r²SCAN-D4//ωB97X-D3(BJ) gives the reactant complex of the gas-phase abstraction WF6 + GeH3 → WF5 + GeH3F (doublet) (remark: not checked against measurements; strong spin-orbit coupling is left out) an enthalpy relative to the separated reactants at 298 K of -0.5 kJ/mol. r2SCAN predicts that a free-standing 2.99 nm thick (0001) film of Cu2Al3 (P-3m1) (30 atomic layers, both faces Al-terminated and cut 0.95 Å above the next Cu layer, 300 K, current along [11-20]) (remark: not checked against measurements; magnetic here, unlike the bulk, perhaps spuriously; another spin state competes) has a ballistic conductance divided by width (G$_{b}$/W) of 21.2 G₀/nm, a ballistic Landauer conductance per cross-sectional area G/A of 0.550 ×10¹⁵ S/m², a per-area ballistic conductance ratio (G/A)/(G/A)_bulk of 1.00, a conductivity relative to bulk at the same constant relaxation time of 0.810 and a majority-spin fraction of the ballistic conductance of 52 %.